First-principles data

formula; system; functional; remark; result
clean Al(110) + 2.2 Br/nm²; recoil ejection of Br from the surface, outermost Br atom with 1 Br-Al bond to the surface, 3.346 eV recoil along the outward surface normal, 0.90 nm² cell, 0 K, single trajectory; r2SCAN molecular dynamics; -; gain in potential energy (at 290.59 fs) 3.03 eV
clean Mo(110) + 21.5 H/nm²; recoil ejection of Mo from the surface, outward normal kick of 10.13 eV, Mo site with 10 Mo-Mo and 4 Mo-H bonds to the surface, 1.17 Å down from the uppermost atom, 0.84 nm² surface cell at 0 K, one trajectory; r2SCAN molecular dynamics; -; "gain in potential energy (at 13.22 fs) 1.15 eV; gain in potential energy (at 23.97 fs) 2.13 eV; gain in potential energy (at 37.17 fs) 3.11 eV; gain in potential energy (at 52.57 fs) 4.30 eV; gain in potential energy (at 67.97 fs) 5.63 eV; gain in potential energy (at 85.57 fs) 7.16 eV"
clean monoclinic ZrO2(-111) surface; recoil ejection of O from the surface, initial kinetic energy 16.78 eV on the highest O atom (O-Zr bonds to the surface: 2), velocity 50° from the outward normal at a random open azimuth, 1.33 nm² cell, 0 K, one trajectory; r2SCAN molecular dynamics; -; "gain in potential energy (at 5.82 fs) 1.92 eV; gain in potential energy (at 12.09 fs) 3.89 eV; gain in potential energy (at 18.98 fs) 5.85 eV; gain in potential energy (at 28.28 fs) 7.57 eV; gain in potential energy (at 40.44 fs) 8.70 eV; gain in potential energy (at 54.45 fs) 9.71 eV"
monolayer of WSe2; one impact of a neutral 25 eV Ar atom, incident along the normal, on a line that passes 0.51 Å from Se at the top and 1.48 Å from W 1.7 Å below the top, slab at 0 K, depths below the host's highest atom, negative above it; r2SCAN molecular dynamics; one trajectory, not a mean; "gain in potential energy (at 140.8 fs) 14.06 eV; gain in potential energy (at 354.9 fs) 12.13 eV"
clean Cu(111) + 18.2 N/nm²; recoil ejection of N from the surface, outermost N atom with 4 N-Cu bonds to the surface, 6.513 eV recoil along the outward surface normal, 0.66 nm² cell, 0 K, single trajectory; r2SCAN molecular dynamics; -; "gain in potential energy (at 5.82 fs) 0.96 eV; gain in potential energy (at 12.54 fs) 2.95 eV; gain in potential energy (at 19.73 fs) 4.38 eV; gain in potential energy (at 31.34 fs) 5.07 eV; gain in potential energy (at 45.14 fs) 5.30 eV; gain in potential energy (at 60.3 fs) 5.44 eV"
reconstructed bare monoclinic HfO2(001) with O then replaced by 2 F at 8.5 per nm²; recoil ejection of F from the surface, F atom 2.54 Å below the topmost atom, with 3 F-Hf bonds to the surface, 16.88 eV recoil along the outward surface normal, 1.06 nm² cell, 0 K, single trajectory; r2SCAN molecular dynamics; -; "gain in potential energy (at 45.11 fs) 9.84 eV; gain in potential energy (at 58.26 fs) 11.01 eV; gain in potential energy (at 72.76 fs) 10.67 eV; gain in potential energy (at 88.09 fs) 9.80 eV"
monolayer of MoS2; one impact of a neutral 5 eV O atom, incident along the normal, aimed at a point 0.1 Å from the highest Mo atom, on a line that passes 1.77 Å from S at the top and 1.80 Å from S at the top, slab at 0 K, depths below the host's highest atom, negative above it; r2SCAN molecular dynamics; "the total energy wasn't well conserved; one trajectory, not a mean"; "gain in potential energy (at 1.2 fs) -0.08 eV; gain in potential energy (at 9.2 fs) -0.11 eV; gain in potential energy (at 17.3 fs) 0.10 eV; gain in potential energy (at 25.8 fs) 0.80 eV; gain in potential energy (at 35.2 fs) 1.58 eV; gain in potential energy (at 50 fs) 0.75 eV"
restructured bare β-Si3N4(0001) surface; one impact of a neutral 50 eV Ar atom, at 55° polar incidence onto a 0 K slab, trajectory passing 0.82 Å from N 0.5 Å below the top and 1.53 Å from Si 1.9 Å below the top, depths measured from the host's highest atom, positive downward, negative above; r2SCAN molecular dynamics; one trajectory, not a mean; "gain in potential energy (at 25.9 fs) 1.46 eV; gain in potential energy (at 30.2 fs) 5.89 eV; gain in potential energy (at 42.1 fs) 25.69 eV; gain in potential energy (at 43.4 fs) 26.63 eV; gain in potential energy (at 56.7 fs) 22.61 eV; gain in potential energy (at 87.2 fs) 27.87 eV"
rearranged form of amorphous SiO2 with F; one impact of a neutral 5 eV O atom, incident along the normal, on a line that passes 0.56 Å from F 1.4 Å below the top and 0.92 Å from Si 2.3 Å below the top, slab at 0 K, depths below the host's highest atom, negative above it; r2SCAN molecular dynamics; "the total energy wasn't well conserved; one trajectory, not a mean; a learned potential made the glass"; "gain in potential energy (at 1.2 fs) -0.03 eV; gain in potential energy (at 9.3 fs) 0.05 eV; gain in potential energy (at 17.8 fs) 1.52 eV; gain in potential energy (at 32.7 fs) 1.88 eV; gain in potential energy (at 47.7 fs) 2.25 eV; gain in potential energy (at 64 fs) 2.35 eV"
initially bare MgO(100) surface with O replaced by 2 F (8.5 per nm²); recoil ejection of MgF from the surface, kick along the outward normal to the group MgF as a whole with ligands that it shared with its neighbours, which has 3 Mg-F, 1 Mg-O and 1 F-Mg bonds to the surface and whose Mg is outermost, 1.41 nm² cell at 0 K, one trajectory after a recoil of 9.7 eV; r2SCAN molecular dynamics; -; gain in potential energy (at 99.52 fs) 6.12 eV
Cl/Ge(100)-(2×1) (two Cl per dimer, one on each atom); one impact of a neutral 50 eV Ar atom, 0° incidence, aimed 0.1 Å from the midpoint of the widest opening between the uppermost atoms, line of flight 0.09 Å from a Ge atom lying 2.6 Å beneath the top and 1.91 Å from another Ge atom lying 4.0 Å beneath the top, T_slab = 0 K, depths below the topmost host atom (negative above); r2SCAN molecular dynamics; one trajectory, not a mean; "gain in potential energy (at 26.1 fs) 1.00 eV; gain in potential energy (at 30.3 fs) 3.49 eV; gain in potential energy (at 41.2 fs) 34.37 eV; gain in potential energy (at 88.9 fs) 26.14 eV; gain in potential energy (at 131 fs) 15.53 eV; gain in potential energy (at 174.7 fs) 15.26 eV"
pristine tungsten (110) surface; one impact of a neutral 5 eV H atom, 0° off-normal, 0 K slab, initial line of flight 0.87 Å from W in the top layer and 0.84 Å from W at z = 2.1 Å, depth z positive into the slab from the outermost host atom; r2SCAN molecular dynamics; "one trajectory, not a mean; leaves out the loss to the electrons, which may be larger"; "gain in potential energy (at 0.3 fs) -0.57 eV; gain in potential energy (at 2.1 fs) -1.74 eV; gain in potential energy (at 3.8 fs) -2.33 eV; gain in potential energy (at 5.7 fs) 1.12 eV; gain in potential energy (at 6 fs) 1.35 eV; gain in potential energy (at 7.8 fs) -2.07 eV"
F/Si(100)-(2×1) (two F per dimer, one on each atom); one impact of a neutral 25 eV Ne atom, incident at 0° to the surface normal, trajectory 1.31 Å and 0.63 Å from two Si atoms at 2.5 Å and 3.9 Å below the top respectively, 0 K slab, depth zero at the host's highest atom and increasing inward; r2SCAN molecular dynamics; one trajectory, not a mean; "gain in potential energy (at 0.8 fs) 0.01 eV; gain in potential energy (at 5 fs) 0.07 eV; gain in potential energy (at 9.3 fs) 0.27 eV; gain in potential energy (at 13.5 fs) 0.42 eV; gain in potential energy (at 17.7 fs) 0.34 eV; gain in potential energy (at 22 fs) 0.53 eV"
free sheet of graphene; one impact of a neutral 50 eV Ar atom, incident along the normal, on a line that passes 1.10 Å from C at the top and 1.11 Å from C at the top, slab at 0 K, depths below the host's highest atom, negative above it; r2SCAN molecular dynamics; one trajectory, not a mean; "gain in potential energy (at 30.8 fs) 27.45 eV; gain in potential energy (at 50.4 fs) 32.84 eV; gain in potential energy (at 131.9 fs) 30.47 eV; gain in potential energy (at 224 fs) 25.51 eV; gain in potential energy (at 310.5 fs) 21.42 eV; gain in potential energy (at 355.4 fs) 20.68 eV"
pristine amorphous InGaZnO4 surface; one impact of a neutral 25 eV H atom, normal incidence (θ = 0°), target point 0.1 Å from the highest In atom, passing 1.69 Å from O at top level and 0.10 Å from In 1.2 Å beneath the top, slab held at 0 K, depth below the uppermost host atom (negative values above it); r2SCAN molecular dynamics; "the pseudopotentials make the closest collision's repulsion too high; one trajectory, not a mean; a learned potential made the glass"; "gain in potential energy (at 0.1 fs) -0.04 eV; gain in potential energy (at 1 fs) -0.09 eV; gain in potential energy (at 1.9 fs) -0.13 eV; gain in potential energy (at 2.9 fs) 0.55 eV; gain in potential energy (at 3.8 fs) 11.80 eV; gain in potential energy (at 4.4 fs) 24.65 eV"
a-Si2N2O bearing 1.7 NH2, 3.4 OH and 3.4 NH per nm²; recoil ejection of Si(OH) from the surface, centre-of-mass kick of 21.47 eV on Si(OH) along the outward normal, anchored by 1 Si-O and 2 Si-N bonds, Si lying 2.26 Å under the highest atom, 1.18 nm² cell, 0 K, one trajectory; r2SCAN molecular dynamics; a learned potential made the glass; "gain in potential energy (at 5.66 fs) 2.54 eV; gain in potential energy (at 11.49 fs) 6.01 eV; gain in potential energy (at 18.41 fs) 9.37 eV; gain in potential energy (at 27.08 fs) 11.60 eV; gain in potential energy (at 37.86 fs) 13.58 eV; gain in potential energy (at 51.86 fs) 14.80 eV"
Si0.5Ge0.5(100) terminated with OH on the Si and H on the Ge of every mixed Si–Ge dimer, in an alternating arrangement along the row; recoil ejection of GeH from the surface, single 8.597 eV recoil event, entire GeH fragment knocked perpendicularly away from the surface, initially held by 3 Ge–Si bonds with its Ge atom 2.14 Å lower than the highest atom, lateral cell area 1.22 nm², 0 K; r2SCAN molecular dynamics; -; "gain in potential energy (at 149.59 fs) 6.71 eV; gain in potential energy (at 193.55 fs) 6.80 eV"
initially bare TiN(100), after adding 8.4 O per nm²; one impact of a neutral 25 eV Ar atom, target at 0 K, bombarded at normal incidence, line of incidence 1.91 Å from O (0.2 Å above the surface) and 0.89 Å from N (2.0 Å deep), depth zero at the highest host atom, negative on the vacuum side; r2SCAN molecular dynamics; one trajectory, not a mean; "gain in potential energy (at 39.2 fs) 14.60 eV; gain in potential energy (at 129 fs) 13.33 eV; gain in potential energy (at 208.9 fs) 10.94 eV; gain in potential energy (at 258.9 fs) 8.90 eV; gain in potential energy (at 334.5 fs) 8.32 eV; gain in potential energy (at 376.6 fs) 7.82 eV"